gas-phase oxidative addition of HI to MoBr$_4$ to form MoHBr$_4$I by PW6B95-D3(BJ) on a saddle from the learned potential OrbMol-v2 (remark: not checked against measurements; DFT didn't confirm this saddle) => singlet transition-state energy without ZPE relative to the free reactants 91.2 kJ mol⁻¹, electronic energy of the transition state with respect to the separated reactants, triplet pathway 126.2 kJ mol⁻¹
ligand-exchange pathway from RhF$_6$ + Ga(CH$_3$)$_3$ to Rh(CH$_3$)F$_5$ + Ga(CH$_3$)$_2$F in the gas phase by PBE0-D3(BJ) on a saddle from the learned potential OrbMol-v2 (remark: not checked against measurements; DFT didn't confirm this saddle) => transition-state electronic energy relative to the separated reactants (quartet path, step 2 of 2) -224.6 kJ/mol
gas-phase oxidative addition of CH$_3$CH$_2$I to MoBr$_4$ to form Mo(C$_2$H$_5$)Br$_4$I by ωB97M-V on a saddle from the learned potential OrbMol-v2 (remark: not checked against measurements; DFT didn't confirm this saddle; backside and radical paths weren't searched) => electronic energy of the transition state with respect to the separated reactants, triplet pathway 181.5 kJ mol⁻¹
the gas-phase oxidative addition Ir(C2H4)Cp + Cl2 → Ir(C2H4)CpCl2 by r2SCAN-D4 on a saddle from the learned potential OrbMol-v2 (remark: not checked against measurements; DFT didn't confirm this saddle) => singlet transition-state energy without ZPE relative to the free reactants -161.0 kJ mol⁻¹
the gas-phase oxidative addition Rh(EtCp) + GeH4 → RhH(EtCp)(GeH3) by r2SCAN-D4 on a saddle from the learned potential OrbMol-v2 (remark: not checked against measurements; DFT didn't confirm this saddle) => electronic energy of the transition state for step 2 of 2 with respect to the separated reactants, triplet pathway -140.2 kJ mol⁻¹
insertion Ti(CH$_3$)Cl$_3$(g) + SiCl$_2$(g) → Ti(SiCl$_3$)(CH$_3$)Cl$_2$(g) by PW6B95-D3(BJ) on a saddle from the learned potential OrbMol-v2 (remark: not checked against measurements; DFT didn't confirm this saddle) => singlet transition-state energy without ZPE relative to the free reactants -24.1 kJ mol⁻¹
ligand-exchange pathway from RuHF$_4$ + BH$_3$ to RuH$_2$F$_3$ + BH$_2$F in the gas phase by r2SCAN-D4 on a saddle from the learned potential OrbMol-v2 (remark: not checked against measurements; DFT didn't confirm this saddle) => transition-state electronic energy relative to the separated reactants (doublet path, step 2 of 2) -40.9 kJ/mol